With optB88-vdW//rev-vdW-DF2, we obtain for the (110) surface of cobalt monosilicide (P2$_1$3) (outer planes as cut: CoSi/Si/Si/CoSi at depths of 0.0/0.6/1.0/1.6 Å) (remark: not checked against measurements) a surface energy (at mid-range chemical potentials) of 2.3 J/m2. Calculations on the dissociative (e,2e) reaction of gas-phase CH$_2$FO leading to neutral HCOF and the H⁺ ion (parent molecule: fluoromethoxy radical) with PBE0-D3(BJ)//ωB97X-D3(BJ) (remark: not checked against measurements) yield a thermochemical threshold energy at 0 K of 14.19 eV. With LAK on r2SCAN geometries, we obtain for an O atom (bonded to 2 In and 2 Zn; 3.44 Å from the defect) at interstitial H (charge +1; as a hydroxyl; nearest metals Ga at 2.4 Å, Ga at 2.5 Å, Ga at 2.5 Å, Ga at 2.6 Å and Zn at 2.8 Å) in underdense amorphous InGaZnO$_4$ of density 5.24 g/cm³ (remark: such values missed their lab check; a learned potential made the glass) a quadrupole coupling C_Q of ¹⁷O of -2.75 MHz. With DFT-r2SCAN, we obtain for Mo at the Σ5 (210)[001] symmetric tilt grain boundary in fcc Cu (one solute atom per 0.86 nm²) (remark: only its sign was checked against measurements) a Rice-Wang change in the work of separation per solute atom (negative if embrittling) (solute left where the cleavage finds it) of 0.78 eV and a change in the work of separation per area (solute left where the cleavage finds it) of 0.15 J/m².